We ran r²SCAN+U on triclinic V9O17 (P-1) and found that its calculated band gap after filling with lithium is 0.31 eV.
We ran r²SCAN+U on ScVO3 (Ibca) (element: Li) and found that its calculated band gap after filling with lithium is 0.11 eV.